Calculated properties

Compound & Case & Method & Remark & Result \\
\hline
layered hexagonal (held flat) AlN with Ca on 25% of the cation sites and Ta on 12.5% of the cation sites & stress-free, one quasi-random Al30Ca12Ta6N48 cell & LDA & not checked against measurements & a-axis lattice parameter 3.512 Å; c-axis length 4.291 Å \\
F on Se's site in free-standing monolayer GaSe & - & r²SCAN+rVV10+SOC & such values missed their lab check & charge-state transition level (0/+1) referenced to the VBM 1.20 eV; charge-state transition level (0/+1) under the CBM 1.37 eV; position of the +1/0 defect transition level relative to E$_{vac}$ -4.86 eV; charge-state transition level (−1/0) referenced to the VBM 1.63 eV; charge-state transition level (−1/0) under the CBM 0.94 eV; position of the 0/-1 defect transition level relative to E$_{vac}$ -4.43 eV \\
adsorbate-free Mo(110) & C atom (bonded to H, 2 C and Co; one of 5 alike) of intact adsorbed CoCp2, areal coverage of 0.89 per square nanometer & PBEsol ΔSCF on r²SCAN+rVV10 geometries & its lab check passed, but had no case like this; partly dissociated, with a bond stretched by over 18% & E$_{B}$(C 1s) (E$_{F}$ = 0, calibrated to one experimental line) 284.45 eV \\
amorphous HfO$_{2}$ on an amorphous SiO$_{2}$ substrate & Si atom (bonded to 4 O at 1.57 to 1.74 Å; 2.2 Å from the defect's centre; 1.6 Å into the amorphous SiO2 from the interface) at an O vacancy (charge +2; 3.1 Å into the amorphous SiO2 from the interface) in a stack & PBEsol ΔSCF on HSE06 geometries & atoms' shifts narrowly missed their lab check; one small model of the interface; includes a wider rearrangement of the stack; the frozen core made Si's shifts 12% too large in test molecules & core-hole relaxation contribution to the Si 2p chemical shift vs. the defect-free a-SiO$_{2}$ interior average -0.22 eV \\
elementary step CH$_{3}$N(CH)CH$_{3}$* + * → CH$_{3}$N(C)CH$_{3}$* + H* on Rh(111) & - & rev-vdW-DF2 & this method missed its lab check & reaction barrier measured from the adsorbed reactant 0.45 eV \\
isolated neutral Zr–Cs diatomic system & pair energy minus the sum of the isolated-atom energies, lowest state found & scalar-relativistic MP2 & not checked against measurements & interaction energy at a separation of 0.8 Å 642.6 eV; interaction energy at a separation of 0.9 Å 415.0 eV; interaction energy at a separation of 1 Å 279.1 eV; interaction energy at a separation of 1.1 Å 191.3 eV; interaction energy at a separation of 1.2 Å 132.0 eV; interaction energy at a separation of 1.3 Å 92.22 eV \\
bare W(110) & reaction Si(nBu)(OH)3 → C4H11O3Si* + H* (by C-H scission; Si(nBu)(OH)3 = butyltrihydroxysilane), 1.13 nm² cell & r²SCAN+rVV10 & crowded by its periodic images & Bader charge of the reacting C atom at the transition state -1.03 e; Bader charge of the reacting H atom at the transition state -0.17 e \\
otherwise H-terminated Ge(001)-(2×1) & reaction Cl* + H* → HCl(g) (recombinative desorption) at the two atoms of one dimer (Ge-Cl and Si-H), in-plane supercell area 2.56 nm² & transition-state theory on r²SCAN+rVV10 & this method missed its lab check on barriers; the products lie above the transition state; the saddle may be that of another motion & decadic logarithm of the kinetic constant for passing over the barrier, k in s⁻¹, at 300 °C -5.9; decadic logarithm of the kinetic constant for passing over the barrier, k in s⁻¹, at 400 °C -2.9; decadic logarithm of the kinetic constant for passing over the barrier, k in s⁻¹, at 500 °C -0.6 \\
brookite GeO2 & stress-free, space group Pbca & HSE06 on r²SCAN+rVV10 geometries & not checked against measurements; the brookite cell's phonons weren't tested & calculated band gap 4.17 eV \\
gas-phase reaction SnMe3(NMe2) → SnMe2(NMe2) + Me & - & a collision-limit estimate on r²SCAN-D4//PBE0-D3(BJ) & not checked against measurements & upper limit of log10 k∞ (k∞ in s⁻¹) at 200 °C -8.3; upper limit of log10 k∞ (k∞ in s⁻¹) at 300 °C -3.7; upper limit of log10 k∞ (k∞ in s⁻¹) at 400 °C -0.4 \\
Mo-substituted SnO$_{2}$ (P42/mnm, Sn-site dopant fraction x = 6.25%, N_Mo = 1.7×10²¹ cm⁻³) & periodic neutral impurities, r2SCAN lattice of the undoped host, spin-orbit coupling neglected & TASK on r²SCAN geometries & not checked against measurements & calculated mean energy of the second-lowest majority-spin impurity band in the gap (above the valence band edge) 2.47 eV; calculated bottom of the second-lowest majority-spin impurity band in the gap (above the valence band edge) 2.44 eV; calculated top of the second-lowest majority-spin impurity band in the gap (above the valence band edge) 2.52 eV; filling of the second-lowest majority-spin impurity band in the gap 100 %; share on Mo of the second-lowest majority-spin impurity band in the gap 72 %; 2nd-lowest majority-spin in-gap IB weight on Mo's neighbors 19 % \\
gallium nitride (GaN) & Ag$_{Ga}$, total magnetization (μB): 1 for q = -1, 0 for q = -2, metastable minimum for q = -1 & DD-r²SCAN & from an extrapolated curve; such barriers missed their lab check, and real ones can be far lower & classical hole trapping barrier from configuration-coordinate potential energy curves, defect charge -2 before capture 1.57 eV \\
Mo(CO)6 adsorbed on Si(111), with one H on each top Si atom & coverage 0.87 per nm², intact & r²SCAN+rVV10 & - & distortion energy of the surface on adsorption 0.00 eV; adsorbate contribution to the deformation energy 0.00 eV; interaction energy (E$_{int}$) of the distorted fragments, adsorbate and surface -0.28 eV; non-local dispersion part of the adsorption energy -0.26 eV \\
Ir(111), with a quarter layer of O in fcc hollows (2×2) & surface Ir atom (bonded to 9 Ir, and to Si of the adsorbate; 1.2 Å below the adsorbate-free surface's top heavy atom) beside intact adsorbed SiH2, coverage 0.98 per nm² & RPBE ΔSCF on r²SCAN+rVV10 geometries & its lab check passed, but had no case like this; at best metastable, as a reacted form is lower; a bond of the surface opens & E$_{B}$(Ir 4f7/2) (E$_{F}$ = 0, calibrated to one experimental line) 60.29 eV; Ir 4f7/2 binding energy shift relative to the substrate peak -0.51 eV \\
OH- and NH-terminated β-Si$_{3}$N$_{4}$(0001) (6.0 OH/nm², 6.0 NH/nm²) & reaction O-H* + Ru(EtCp)(NC4H4) → O-Ru(EtCp)* + pyrrole (Ru(EtCp)(NC4H4) = (ethylcyclopentadienyl)(pyrrolyl)ruthenium), in-plane cell area 1.50 nm² & HSE06-D3(BJ)//r²SCAN+rVV10 & not checked against measurements; the slab has a lower form & ΔE$_{rxn}$ (separated reactants → adsorbed products) -0.19 eV; reaction energy including product desorption, relative to the separated reactants 0.88 eV; byproduct desorption energy, E$_{des}$ 1.08 eV \\
amorphous In-Ga-Zn oxide (In:Ga:Zn = 2:1:3) & O atom (bonded to 1 In, 1 Ga and 1 Zn; 3.81 Å from the defect) at an O vacancy (charge +2; the missing O was bonded to 1 In and 2 Zn; nearest metals Zn at 2.2 Å, Zn at 2.3 Å, In at 2.4 Å, Zn at 3.1 Å and In at 3.1 Å) & r²SCAN & such values missed their lab check; a learned potential made the glass & ¹⁷O quadrupolar coupling constant C_Q 4.46 MHz; quadrupolar asymmetry parameter η$_{Q}$ 0.77 \\
gas-phase dissociative electron attachment e⁻ + CuCl(CNMe) → CuCl + CNMe⁻ (as loosely held pieces) & CNMe: methyl isocyanide & B2GP-PLYP-D3(BJ)//ωB97X-D3(BJ) & not checked against measurements & thermochemical threshold at 0 K 2.60 eV \\
polar o-Hf$_{0.5}$Zr$_{0.5}$O$_{2}$ with 18.8% of the cations replaced by Tm and 4.69% of the O sites left vacant as compensation & stress-free, Hf$_{13}$Zr$_{13}$Tm$_{6}$O$_{61}$ SQS supercell, one configuration & HSE06 & not checked against measurements; the polar phase is strongly distorted; 4f levels left out & calculated band gap (counting any defect levels) 4.98 eV \\
the reaction NH2NH* → NH2N* + H* on N-terminated ε-TaN(10-11) & - & r²SCAN+rVV10//rev-vdW-DF2 & the same calculation in rev-vdW-DF2 missed its lab check & reaction barrier measured from the adsorbed reactant 0.91 eV \\
a free-standing (111) film of 5 cation layers cut from monoclinic (P21/c) HfO2 & with 3 HCl taken up on each face per 49 Å² cell & r²SCAN+rVV10 & not checked against measurements; sensitive to the arrangement of H & percent change in the distance between cation planes 1 and 2 with respect to the bulk (counting from the side with the higher vacuum level) 0.6 %; percent change in the distance between cation planes 2 and 3 with respect to the bulk (counting from the side with the higher vacuum level) 0.3 %; percent change in the distance between cation planes 3 and 4 with respect to the bulk (counting from the side with the higher vacuum level) 0.0 %; percent change in the distance between cation planes 4 and 5 with respect to the bulk (counting from the side with the higher vacuum level) 0.0 % \\
model SiOCH: methylated a-SiO$_{2}$, 2.8 Si-CH$_{3}$ nm⁻², 1.4 OH nm⁻² & reaction Ru(tmm)(CO)3 → Ru(tmm)(CO)2* + CO (Ru(tmm)(CO)3 = tricarbonyl(trimethylenemethane)ruthenium) at a full inhibitor layer of butylphosphonic acid (bound by BuPO3H2 + OH* → PC4H10O3* + H2O; 0.7 per nm²), in-plane cell area 1.45 nm² & rev-vdW-DF2//r²SCAN+rVV10 & not checked against measurements; one patch of a glass that a learned potential made; the slab may have a lower form & apparent activation energy relative to the separated reactants 1.39 eV; activation barrier from the adsorbed state 1.91 eV; change in transition-state energy due to the inhibitor (inhibited − uninhibited, most favorable site on each) 0.18 eV; ΔE$_{rxn}$ (separated reactants → adsorbed products) 1.32 eV; reaction energy including product desorption, relative to the separated reactants 1.47 eV \\
amorphous InGaZnO$_{4}$ (a-InGaZnO$_{4}$) & O atom (neighbours Ga at 1.79 Å (which has 3 O), Zn at 1.94 Å (4 O), Zn at 1.95 Å (4 O); 3.01 Å from the defect) at an O vacancy (charge +1; the missing O was bonded to 2 Ga and 1 Zn; nearest metals Ga at 1.7 Å, Zn at 1.9 Å, In at 2.8 Å, Ga at 2.8 Å and In at 3.4 Å) & LAK on r²SCAN geometries & a learned potential made the glass; this form is never the stable one in HSE06 & integrated s spin density within the atom's PAW sphere 0.005 electrons; p spin population ρ$_{p}$ inside the atom's PAW sphere 0.068 electrons \\
H atom transfer from adsorbed CH$_{2}$C(CH$_{2}$)N to the Al-terminated θ-CuAl$_{2}$(001) surface, leaving CH$_{2}$C(CH)N* & - & rev-vdW-DF2 & the surface itself rearranges & carbon-hydrogen distance in the activated complex (bond being broken) 1.77 Å; ν$_{imag}$ of the transition state (magnitude, slab frozen) 497 cm-1; net Bader charge of the adsorbate at the transition state -2.93 e; ZPE difference between transition state and initial state -0.21 eV \\
gaseous OEt & name: ethoxyl radical & ωB97X-D3(BJ) & a structure keeps a stray imaginary mode & net charge on the CH$_{3}$ group from Hirshfeld population analysis 0.02 e; net charge on the CH$_{2}$ group from Hirshfeld population analysis 0.12 e; Hirshfeld charge of the oxygen atom -0.14 e; Hirshfeld ρ$_{s}$(CH$_{3}$ group) 0.01; Hirshfeld ρ$_{s}$(CH$_{2}$ group) 0.17; Hirshfeld spin density on O 0.82 \\
gas-phase reaction Ga(OtBu) → Ga + OtBu & - & ωB97M(2)//PBE0-D3(BJ) & not checked against measurements & BDE_298 411.2 kJ/mol \\
polar orthorhombic HfO$_{2}$ (space group Pca2_1) with 12.5% of the cations replaced by Sc and 6.25% of the anions replaced by F & stress-free, Hf$_{28}$Sc$_{4}$O$_{60}$F$_{4}$ SQS supercell, one configuration & r²SCAN & not checked against measurements & a-axis lattice parameter 5.243 Å; unit-cell edge b 5.029 Å; c-axis length 5.072 Å \\
the reaction CH2CN* → CH2* + CN* on Si-terminated TaSi2(10-12) & - & harmonic transition-state theory on rev-vdW-DF2 & this method missed its lab check on barriers; the surface itself rearranges & 200 °C forward rate constant, log10(k/s⁻¹) 8.7; 300 °C forward rate constant, log10(k/s⁻¹) 9.5; 400 °C forward rate constant, log10(k/s⁻¹) 10.1; log10 of the reverse rate constant in s⁻¹ at 300 °C, per site at unit coverages 8.8 \\
first transition state in the aqueous cleavage of the Si-N bond of Si(OH)3-NH2 (a cluster model of silicon nitride) by water & 1 further explicit water, in pure water, associative path; at this point: Si-O forms and 2 H transfers & ωB97M-V/SMD//B3LYP-D4 & - & Wiberg bond index of the Si–N bond to the leaving group 0.45; intrinsic atomic orbital (IAO) charge on the Si center 1.85 e; partial charge on the leaving nitrogen from intrinsic atomic orbital analysis -0.77 e; Wiberg bond index of the forming Si–O bond 0.34 \\
orthorhombic NiSe$_{5}$Ta$_{2}$ & r²SCAN geometry, a < b < c setting & r²SCAN & without dispersion, so weakly bound layers or chains may lie too far apart & areal ballistic conductance for transport normal to the (111) plane 0.124 ×10¹⁵ S/m² \\
Sb:HfO$_{2}$ in the non-polar Pbcn phase, with Sb on 18.8% of cation sites and compensating V_O on 4.69% of O sites & stress-free, Hf$_{26}$Sb$_{6}$O$_{61}$ SQS supercell, one configuration & r²SCAN+rVV10 & not checked against measurements & pseudocubic lattice parameter, shortest axis 4.984 Å; second-longest pseudocubic lattice parameter 5.198 Å; pseudocubic long-axis length 5.589 Å \\
BCl$_{3}$ on clean β-Ga$_{2}$O$_{3}$(010) & adsorbed without dissociation, 0.73/nm² & r²SCAN+rVV10 & not checked against measurements; the surface is metastable, as it has a lower form; at best metastable, as a reacted form is lower in r2SCAN+rVV10 & adsorption energy, defined as E(adsorbate/surface) − E(surface) − E(free adsorbate) -2.47 eV \\
loss of one H atom from adsorbed CH$_{3}$N to the surface, forming CH$_{2}$N* and H*, on Si-terminated Mo$_{5}$Si$_{3}$(110) & - & RPBE//rev-vdW-DF2 & - & reaction barrier measured from the adsorbed reactant 1.17 eV \\